Calculated properties

DFT-r2SCAN run on cobalt at a Σ7 (321)[-111] symmetrical tilt grain boundary in body-centered cubic tungsten, segregant areal density 1.06 nm^-2 (remark: this method missed its lab check) finished: min. E_seg, E(most stable segregation site) − E(most stable site in bulk W) = -1.01 eV